transition-state theory on r²SCAN+rVV10 run on Si(001)-(2×1) with all other surface sites capped by H, reaction CH3* + H* → CH4(g) (recombinative desorption) at neighbouring atoms of two dimers in one row (Si-CH3 and Si-H), 2.36 nm² cell (remark: this method missed its lab check on barriers; a state with two lone dangling bonds may have a lower, spin-polarized form) finished: log10[k(400 °C)/s⁻¹] = -9.2, log10[k(600 °C)/s⁻¹] = -4.1, log10[k(800 °C)/s⁻¹] = -0.8, log10[k(1000 °C)/s⁻¹] = 1.4